{"compound": "amorphous ternary oxide containing indium and gallium in a mole ratio of 3 to 1", "system": "O atom (bonded to 3 In and 1 Ga; 3.27 Å from the defect) at an O vacancy (charge 0; the missing O was bonded to 4 In; nearest metals In at 1.7 Å, In at 2.2 Å, In at 2.4 Å, In at 2.8 Å and In at 3.3 Å)", "method": "r²SCAN", "remark": "not checked against measurements; a learned potential made the glass; it may ionize in a larger cell; with the core hole its sign may differ", "O 1s binding energy shift in the initial-state approximation, relative to the O mean in the pristine film [eV]": -0.25, "initial-state O 1s core-level binding energy shift relative to the same atom in the defect-free structure [eV]": -0.03}
{"compound": "InGaZnO4 (amorphous, quench rate = 3 K/ps)", "system": "O atom (bonded to 1 In, 1 Ga and 2 Zn; 3.80 Å from the defect) at an O vacancy (charge 0; the missing O was bonded to 2 In and 1 Ga; nearest metals In at 1.4 Å, In at 2.3 Å, Ga at 2.4 Å, In at 3.1 Å and Zn at 3.2 Å)", "method": "r²SCAN", "remark": "not checked against measurements; a learned potential made the glass; with the core hole its sign may differ", "O 1s binding energy shift in the initial-state approximation, relative to the O mean in the pristine film [eV]": 0.38, "initial-state O 1s core-level binding energy shift relative to the same atom in the defect-free structure [eV]": 0.04}